Computed values

At the r2SCAN on HSE06 geometries level, the vacancy–carbon complex (V_Al–C_Al) in alpha-Al2O3 (charge -1, spin 1/2, about C1 symmetry, nucleus: Al with 6 O at 1.83 to 1.98 Å, 1.93 Å from the atom with the most spin) (remark: the isotropic part lacks core polarization) shows an isotropic component of the aluminum-27 hyperfine interaction of -15.5 MHz and a b(²⁷Al) = (A∥ − A_iso)/2 of 1.11 MHz.